An O atom (bonded to 2 In and 1 Zn; 3.24 Å from the defect) at an O vacancy (charge +2; the missing O was bonded to 2 In and 2 Zn; nearest metals Zn at 1.9 Å, In at 1.9 Å, Zn at 2.0 Å, In at 2.5 Å and Zn at 3.0 Å) in a-InZnO (In:Zn = 1:2) was studied in r2SCAN meta-GGA (remark: such values missed their lab check; a learned potential made the glass), where its ¹⁷O quadrupole coupling constant (C_Q) equals 3.93 MHz and its EFG asymmetry parameter η equals 0.47.
An O atom (bonded to 2 In, 1 Ga and 1 Zn; to 2 In and 1 Ga without the defect; 3.28 Å from the defect) at an O vacancy (charge 0; the missing O was bonded to 2 In, 1 Ga and 1 Zn; nearest metals Zn at 1.5 Å, Ga at 1.7 Å, In at 2.2 Å, In at 2.7 Å and In at 3.2 Å) in a-In–Ga–Zn–O with cation ratio In:Ga:Zn = 3:2:1 was studied in HSE06 on r2SCAN geometries (remark: such values missed their lab check; a learned potential made the glass), where its ¹⁷O quadrupole coupling constant (C_Q) equals 3.76 MHz.
An O atom (bonded to 2 In and 1 Ga at 1.78 to 2.22 Å) in amorphous In-Ga oxide (In:Ga = 1:2) (defect-free, quenched sample 8) was studied in LAK on r2SCAN geometries (remark: such values missed their lab check; a learned potential made the glass), where its ¹⁷O quadrupole coupling constant (C_Q) equals 5.32 MHz.
Within HSE06 on r2SCAN geometries, an O atom (bonded to 1 Ga and 3 Zn; 3.79 Å from the defect) at an O vacancy with one H 3.9 Å away (charge -1; as H on metal; the missing O was bonded to 2 Ga and 2 Zn; the metals nearest to the vacant site are Ga at 1.4 Å, Ga at 1.7 Å, Ga at 2.1 Å, Ga at 3.0 Å and Ga at 3.6 Å) in a-GaZnO (Ga:Zn = 5:1) (remark: such values missed their lab check; a learned potential made the glass; metals trap two of the electrons) is found to have a ¹⁷O quadrupole coupling constant (C_Q) of -2.92 MHz.
An O atom (bonded to 1 In, 1 Ga and 2 Zn; 3.15 Å from the defect) at an O vacancy holding two H (charge 0; as two H on metals; the missing O was bonded to 3 In and 1 Zn; nearest metals In at 2.0 Å, In at 2.1 Å, Zn at 2.5 Å, In at 2.6 Å and Zn at 3.2 Å) in a-In–Ga–Zn–O with cation ratio In:Ga:Zn = 2:1:3 was studied in LAK on r2SCAN geometries (remark: such values missed their lab check; a learned potential made the glass; the sign means little, as η is near 1), where its ¹⁷O quadrupole coupling constant (C_Q) equals 1.61 MHz.
Within r2SCAN with semicore states, an O atom (bonded to 1 In and 2 Ga at 1.84 to 2.12 Å) in a-In–Ga–Zn–O with cation ratio In:Ga:Zn = 1:4:1 (defect-free, quenched sample 6) (remark: such values missed their lab check; a learned potential made the glass; the sign means little, as η is near 1) is found to have a ¹⁷O quadrupole coupling constant (C_Q) of 4.58 MHz.
An O atom (bonded to 2 In and 1 Ga; 2.53 Å from the defect) at interstitial H (charge -1; as a hydroxyl; nearest metals In at 2.6 Å, In at 2.6 Å, In at 2.8 Å, In at 2.9 Å and In at 3.3 Å) in a-InGaO (In:Ga = 2:1) was studied in r2SCAN meta-GGA (remark: such values missed their lab check; a learned potential made the glass; metals trap two of the electrons, and in HSE06 such forms are almost never as stable as charge +1), where its ¹⁷O quadrupole coupling constant (C_Q) equals 4.31 MHz and its EFG asymmetry parameter η equals 0.48.
Within HSE06 on r2SCAN geometries, an O atom (bonded to 2 Ga and 1 Zn; to 2 Ga and 2 Zn without the defect; 2.97 Å from the defect) at an O vacancy (charge 0; the missing O was bonded to 3 Ga and 1 Zn; nearest metals Ga at 1.6 Å, Ga at 1.7 Å, Ga at 2.1 Å, Zn at 2.4 Å and Ga at 3.1 Å) in a-GaZnO (Ga:Zn = 1:2) (remark: such values missed their lab check; a learned potential made the glass) is found to have a ¹⁷O quadrupole coupling constant (C_Q) of 5.15 MHz.
An O atom (bonded to 1 Ga and 2 Zn; 3.87 Å from the defect) at interstitial H (charge -1; as a hydroxyl; nearest metals Ga at 2.4 Å, Zn at 2.5 Å, Zn at 2.5 Å, Ga at 2.8 Å and Ga at 3.0 Å) in a-GaZnO (Ga:Zn = 1:1) was studied in r2SCAN meta-GGA (remark: such values missed their lab check; a learned potential made the glass; metals trap two of the electrons), where its ¹⁷O quadrupole coupling constant (C_Q) equals 5.37 MHz and its EFG asymmetry parameter η equals 0.38.
Within r2SCAN meta-GGA, an O atom (bonded to 2 In and 2 Zn; 2.98 Å from the defect) at an O vacancy (charge 0; the missing O was bonded to 3 In and 1 Zn; nearest metals Zn at 1.7 Å, In at 2.0 Å, In at 2.2 Å, In at 2.8 Å and Zn at 3.0 Å) in a-In–Ga–Zn–O with cation ratio In:Ga:Zn = 5:1:3 (remark: such values missed their lab check; a learned potential made the glass; it may ionize in a larger cell) is found to have a ¹⁷O quadrupole coupling constant (C_Q) of 4.46 MHz and an EFG asymmetry parameter η of 0.84.
Within LAK on r2SCAN geometries, an O atom (neighbours In at 2.04 Å (which has 5 O), In at 2.05 Å (5 O), In at 2.22 Å (5 O); 2.55 Å from the defect) at an O vacancy holding one H (charge -1; as H on metal; the missing O was bonded to 3 In and 1 Ga; nearest metals In at 1.6 Å, Ga at 1.7 Å, In at 2.4 Å, In at 2.4 Å and Ga at 3.6 Å) in a-InGaO (In:Ga = 1:1) (remark: such values missed their lab check; a learned potential made the glass; metals trap two of the electrons, and in HSE06 such forms are almost never as stable as charge +1; the sign means little, as η is near 1) is found to have a ¹⁷O quadrupole coupling constant (C_Q) of -3.06 MHz and an EFG asymmetry parameter η of 0.97.
Within HSE06 on r2SCAN geometries, an O atom (bonded to 4 In; 2.98 Å from the defect) at interstitial H (charge +1; as a hydroxyl; nearest metals In at 2.5 Å, In at 2.6 Å, Zn at 2.7 Å, In at 2.8 Å and Zn at 2.9 Å) in a-InZnO (In:Zn = 2:1) (remark: such values missed their lab check; a learned potential made the glass) is found to have a ¹⁷O quadrupole coupling constant (C_Q) of 3.98 MHz.
Within r2SCAN with semicore states, an O atom (bonded to 2 In and 1 Ga at 1.86 to 2.14 Å) in a-In–Ga–Zn–O with cation ratio In:Ga:Zn = 2:3:1 (defect-free, quenched sample 6) (remark: such values missed their lab check; a learned potential made the glass) is found to have a ¹⁷O quadrupole coupling constant (C_Q) of 5.08 MHz.
Within LAK on r2SCAN geometries, an O atom (bonded to 1 In, 1 Ga and 1 Zn; 2.90 Å from the defect) at an O vacancy holding one H (charge -1; as H on metal; the missing O was bonded to 2 In and 1 Ga; nearest metals Ga at 1.6 Å, In at 1.7 Å, In at 2.4 Å, Zn at 3.3 Å and Zn at 3.7 Å) in a-In–Ga–Zn–O with cation ratio In:Ga:Zn = 5:1:6 (remark: such values missed their lab check; a learned potential made the glass; it may ionize in a larger cell; metals trap two of the electrons, and in HSE06 such forms are almost never as stable as charge +1) is found to have a ¹⁷O quadrupole coupling constant (C_Q) of 4.27 MHz.
An O atom (bonded to 3 Ga; to 4 Ga without the defect; 3.72 Å from the defect) at interstitial H (charge -1; as a hydroxyl; nearest metals Ga at 2.4 Å, In at 2.6 Å, In at 2.7 Å, In at 2.8 Å and In at 2.9 Å) in a-InGaO (In:Ga = 3:1) was studied in HSE06 on r2SCAN geometries (remark: such values missed their lab check; a learned potential made the glass; metals trap two of the electrons, and in HSE06 such forms are almost never as stable as charge +1; includes a lasting rearrangement of the glass), where its ¹⁷O quadrupole coupling constant (C_Q) equals 3.33 MHz.
Within LAK on r2SCAN geometries, an O atom (bonded to 2 In and 1 Zn; 3.06 Å from the defect) at an O vacancy with one H 3.4 Å away (charge -1; as H on metal; the missing O was bonded to 3 In and 1 Zn; the metals nearest to the vacant site are Ga at 1.6 Å, In at 1.7 Å, In at 2.4 Å, Zn at 3.0 Å and In at 3.6 Å) in a-In–Ga–Zn–O with cation ratio In:Ga:Zn = 2:1:1 (remark: such values missed their lab check; a learned potential made the glass; metals trap two of the electrons, and in HSE06 such forms are almost never as stable as charge +1) is found to have a ¹⁷O quadrupole coupling constant (C_Q) of 3.76 MHz.